Simulation summary

We ran DFT-r2SCAN on TiPt4Al3 (Pmma) and found that its resistivity times mean free path along worst axis is 37.9 ×10⁻¹⁶ Ω m².
When monoclinic sodium chromium selenide (Na2CrSe3) (C2/m) is calculated with DFT-r2SCAN, the resistivity times mean free path along worst axis is 139 ×10⁻¹⁶ Ω m² and the spin polarisation of current is 30 %.
When rhombohedral Y4MgAgAl2 intermetallic (R-3m) is calculated with DFT-r2SCAN, the resistivity times mean free path along worst axis is 22.9 ×10⁻¹⁶ Ω m².
When monoclinic Y3Te2Se (C2/m) is calculated with r2SCAN+rVV10, the resistivity times mean free path along worst axis is 56.7 ×10⁻¹⁶ Ω m².
We ran DFT-r2SCAN on orthorhombic Y3Mg9Ag2 intermetallic (Immm) and found that its resistivity times mean free path along worst axis is 20.7 ×10⁻¹⁶ Ω m².
When rhombohedral MgGeP (R-3m) is calculated with DFT-r2SCAN, the resistivity times mean free path along worst axis is 576 ×10⁻¹⁶ Ω m².
We ran DFT-r2SCAN on monoclinic Ni8As2P (C2/m) and found that its resistivity times mean free path along worst axis is 22.9 ×10⁻¹⁶ Ω m².
When monoclinic Mg2Pd3Ga9 intermetallic (C2/c) is calculated with DFT-r2SCAN, the resistivity times mean free path along worst axis is 23.8 ×10⁻¹⁶ Ω m².
When tetragonal Mn5FeCo4 intermetallic (P4/mmm) is calculated with DFT-r2SCAN, the resistivity times mean free path along worst axis is 22.9 ×10⁻¹⁶ Ω m² and the spin polarisation of current is 39 %.
We ran DFT-r2SCAN on orthorhombic YZr2Zn intermetallic (Immm) and found that its resistivity times mean free path along worst axis is 25.7 ×10⁻¹⁶ Ω m².
We ran r2SCAN+rVV10 on RbMnTe2 (I-4m2) and found that its resistivity times mean free path along worst axis is 83.9 ×10⁻¹⁶ Ω m² and its spin polarisation of current is 100 %.
When triclinic palladium copper silicide (Pd4Cu5Si) (P-1) is calculated with DFT-r2SCAN, the resistivity times mean free path along worst axis is 19.5 ×10⁻¹⁶ Ω m².
When tetragonal lanthanum tin nitride (La5Sn2N2) (P4/mmm) is calculated with r2SCAN+rVV10, the resistivity times mean free path along worst axis is 85.3 ×10⁻¹⁶ Ω m².
When tetragonal Mg2GaSn3 intermetallic (P4/mmm) is calculated with DFT-r2SCAN, the resistivity times mean free path along worst axis is 8.28 ×10⁻¹⁶ Ω m².
We ran DFT-r2SCAN on monoclinic ZnSc4Se2S (P2/m) and found that its resistivity times mean free path along worst axis is 33.1 ×10⁻¹⁶ Ω m².
When monoclinic La6PdIn3 intermetallic (P21/m) is calculated with DFT-r2SCAN, the resistivity times mean free path along worst axis is 46.1 ×10⁻¹⁶ Ω m².
When rhombohedral Zr2Au2Zn15 intermetallic (R-3m) is calculated with DFT-r2SCAN, the resistivity times mean free path along worst axis is 22.5 ×10⁻¹⁶ Ω m².
We ran DFT-r2SCAN on Mg12IrIn6 (R-3) and found that its resistivity times mean free path along worst axis is 22.1 ×10⁻¹⁶ Ω m².
We ran DFT-r2SCAN on orthorhombic scandium zirconium nitride (Sc4ZrN5) (Immm) and found that its resistivity times mean free path along worst axis is 28.6 ×10⁻¹⁶ Ω m².
When tetragonal TaAuZn intermetallic (P4/nmm) is calculated with DFT-r2SCAN, the resistivity times mean free path along worst axis is 20.2 ×10⁻¹⁶ Ω m².
We ran DFT-r2SCAN on Y2Sc2Ge2O (I4/mmm) and found that its resistivity times mean free path along worst axis is 39.0 ×10⁻¹⁶ Ω m² and its spin polarisation of current is 41 %.
When orthorhombic BaCa10Mg2 intermetallic (Fmmm) is calculated with DFT-r2SCAN, the resistivity times mean free path along worst axis is 25.8 ×10⁻¹⁶ Ω m².
When Ca2Rh3PdSb4 (P-4m2) is calculated with DFT-r2SCAN, the resistivity times mean free path along worst axis is 35.9 ×10⁻¹⁶ Ω m².
We ran DFT-r2SCAN on Ta2AuC (R-3m) and found that its resistivity times mean free path along worst axis is 17.6 ×10⁻¹⁶ Ω m².